Computed values

compound & space group & theory & bulk modulus [GPa] \\
\hline
Ta3Si4Ge2 & C2 & PET-OMAD-S (machine-learned potential) & 173 \\